Simulation summary

[r2SCAN+rVV10] C10H24CuN4O14 in P-1: volume = 8 Å³/atom
[DFT (r2SCAN)] La5Cu2Zn in I4/mcm: volume = 28 Å³/atom
[DFT (r2SCAN)] Sr-Ag-Au compound SrAg2Au4 in #139: volume = 20 Å³/atom
[r2SCAN+rVV10] C11H16Cl2N2OPd in #5: volume = 10 Å³/atom
[DFT (r2SCAN)] tungsten molybdenum manganese boride W2MoMn5B2 in #127: volume = 11 Å³/atom
[r2SCAN+U] CaLaFeO4 in C2221: volume = 13 Å³/atom
[r2SCAN+rVV10] CsAl3S5 in P21/c: volume = 26 Å³/atom
[DFT (r2SCAN)] AcZnTaO5 in C2/c: volume = 14 Å³/atom
[DFT (r2SCAN)] lanthanum rhodium copper phosphide La2Rh4CuP3 in #115: volume = 17 Å³/atom
[DFT (r2SCAN)] Sc-Mg-Pd-Ga compound ScMgPdGa in #216: volume = 17 Å³/atom
[r2SCAN+rVV10] silver scandium telluride AgSc5Te8 in #216: volume = 31 Å³/atom
[DFT (r2SCAN)] tantalum vanadium boride Ta4VB6 in #65: volume = 10 Å³/atom